Q: What does harmonic transition-state theory on r2SCAN+rVV10//rev-vdW-DF2 give for the reaction MoCp(CO)2(NO)* → Mo(CO)2(NO)* + (Cp)* on Mo(110) precovered with 1.1 (Cp) per nm² (1.75 nm² surface supercell) (remark: the same calculation in rev-vdW-DF2 missed its lab check on clean surfaces' barriers; DFT didn't follow the whole path; may be too fast, as any rise to the separated fragments isn't counted)?
A: The log10 of the reaction probability per collision from the gas (300 °C, if the layer doesn't block it) is 0.0.

Q: What does harmonic transition-state theory on rev-vdW-DF2 give for the reaction NH3* → NH2* + H* on Ru(0001) precovered with 1.3 dmbd per nm² (1.59 nm² cell, dmbd: 2,3-dimethylbutadiene) (remark: this method missed its lab check on clean surfaces' barriers; any barrier to entering the layer is left out)?
A: The log10 of the reaction probability per collision from the gas (300 °C, if the layer doesn't block it) is -3.0.